Crystal, Case, Method, Remark, C_Q(¹⁷O) [MHz]
"InGaZnO₄ (amorphous, low density, 4.75 g/cm³)", "O atom (bonded to 1 In and 2 Ga at 1.81 to 2.05 Å), quenched, defect-free, sample ID 1", LAK on r²SCAN geometries, such values missed their lab check; a learned potential made the glass, 4.08